Computed values

The (100) surface of Mg3MnO4 in I4/mmm (6.4 Å film) was studied in GGA-PBEsol (remark: not the ground state), where its surface energy per unit area equals 0.9 J/m2. The (001) surface of TeSe in P212121 (11.2 Å film) was studied in LDA (remark: doubtful: it includes the strain energy of another functional's geometry), where its surface energy per unit area equals 0.2 J/m2.